First-principles data

1. HgAsP (space group #160): GGA-PBEsol computed bandgap 0.00 eV
2. Sr2Ca3Ni2 intermetallic (space group #12): GGA-PBEsol E_f 0.00 eV/atom
3. Zr2Ta2C3 (zirconium tantalum carbide) (space group #12), +4.5% [001]/[010] shear strain: GGA-PBEsol density of states within about 0.2 eV of the Fermi energy 0.287 states/eV per atom, E(ε) − E(0) 13.89 meV atom⁻¹, τ_shear 7.380 GPa
4. V2Nb7 intermetallic (space group #12), pressure: 2 GPa: HSE atomic volume 16.7 A^3/atom
5. L10 NiFe, -2.4% uniaxial deformation along [001]: GGA-PBEsol net magnetic moment μ 1.61 μ_B/atom; vs lab value: unstrained Fe0.5Ni0.5 (alloy, Fm-3m): saturation moment per atom = 1.56 μB (single crystal, 300 K, disordered, volume magnetization)
6. Fe3Ir5 intermetallic (space group #10): MACE-MPA-0 (machine-learned potential) E_f -0.04 eV/atom
7. Pd2Cu2Ag3 intermetallic (space group #8), under biaxial strain of +1% in the (010) plane: r²SCAN maximum distance from Cu to its first-shell neighbors 2.979 Å, ε_⊥ (normal to the (010) plane) -1.759 %
8. Ba4Hf3Se10 (barium hafnium selenide) (space group #139): r²SCAN computed bandgap 0.60 eV
9. Nb2AuAl3 intermetallic (space group #166): GGA-PBEsol bulk elastic modulus 165 GPa
10. UCuGa intermetallic (space group #189): GGA-PBEsol density of states within about 0.2 eV of the Fermi energy 1.849 states/eV per atom, spin polarization P close to the Fermi level 72.65 %, G_Hill 40.92 GPa, Young's modulus (Voigt–Reuss–Hill average) 110.0 GPa, C11 148.6 GPa, C12 89.20 GPa
11. Eu2ZnH6 (europium zinc hydride) (space group #164): HSE maximum spin magnetic moment on a single atom 6.807 Bohr magnetons
12. Lu3Co2Zn (space group P4/mmm): GGA-PBEsol C13 61.11 GPa, C33 151.4 GPa, C44 51.03 GPa, maximum spin magnetic moment on a single atom 0.466 Bohr magnetons, ν (Hill average) 0.267, longitudinal sound velocity v_l (polycrystalline) 3.858 km/s
13. Ag2Zn3Ga3 intermetallic (space group #155): HSE computed bandgap 0.00 eV
14. TaMo8 intermetallic (space group #139), under biaxial strain of +1.5% in the (100) plane: GGA-PBEsol atomic volume 15.8 A^3/atom
15. NaCs2AsF6 (space group #225): GGA-PBEsol (remark: doubtful) ν (Hill average) 0.276, isotropic aggregate V_S 2.098 km/s, Debye temperature from elastic constants 268.9 K
16. Ge13C3 (space group #160): r2SCAN-L density of states within about 0.4 eV of the Fermi energy 0.071 states/eV per atom
17. YFO (space group #99): GGA-PBEsol (remark: not the ground state) E_f -2.29 eV/atom
18. In2Ni3Se2 shandite: PET-OMat-S (machine-learned potential) E_f -0.33 eV/atom
19. Ru2As3P (space group #6), (001) plane strained biaxially by +2.4%, remaining dimensions unchanged: PET-OMAD-S (machine-learned potential) E(ε) − E(0) 20.01 meV atom⁻¹, average in-plane normal stress (+ tensile, − compressive) 7.894 GPa
20. PbMgS2 (lead magnesium sulfide) (space group #156), pressure: 2 GPa: GLLB-SC computed bandgap 2.38 eV
21. Ti2ZrCr2CP4 (space group #44): MS-PBEl (remark: doubtful: it includes the strain energy of another functional's geometry) E_f -0.58 eV/atom
22. ZrPd3 intermetallic (space group #221), with the lattice vectors of YPd3: r²SCAN computed bandgap 0.00 eV
23. tungsten bronze Nb5LaK2O15: GGA-PBEsol frequency of the lowest Γ-point optical mode (negative values denote imaginary frequencies) -182.6 cm-1, relative permittivity ε_r (electronic contribution, averaged over directions) 5.995, directionally averaged long-wavelength refractive index 2.449, linear birefringence (e-ray index minus o-ray index) 0.065
24. Mg2Cd8SeSTe8 (space group #1), pressure: 6 GPa: GGA-PBEsol atomic volume 28.7 A^3/atom